AlN (0001) face with adsorbed fluorine (F/top-layer Al atomic ratio = 0.75), surface F atom (bonded to Al; 0.1 Å below the adsorbate-free surface's top heavy atom; one of 7 alike) beside intact adsorbed SiH2Cl2, adsorption density 1.00 nm⁻²; r²SCAN+rVV10 (remark: the slab has an unscreened polarization field; at best metastable, as a reacted form is lower; a bond of the surface opens); bond length F-Al 1.65 Å